Compound	Symmetry	Theory	Remark	Energy of mixing from K2SeBr3Cl3 and Rb2SeBr3Cl3 in the R-3m structure [meV/atom]
KRb3Se2Br6Cl6	R3m, #160	PBE+D3(BJ)	doubtful: the cell and its end members may not have kept one structure	0.459